| Formula | Space group | System | Functional | Result | expt. |
|---|---|---|---|---|---|
| ScBi2GaO6 | R-3 | (0001)-plane biaxial strain: -3% | r2SCAN meta-GGA | direction-averaged hole mass mh (harmonic mean) 1.647 mₑ | - |
| 2H-SiC | - | (0001)-plane biaxial strain: -0.75% | PBE0@PBE | theoretical smallest direct gap 5.850 eV | unstrained SiC (cubic, F-43m): smallest direct gap 6.0 eV (300 K) |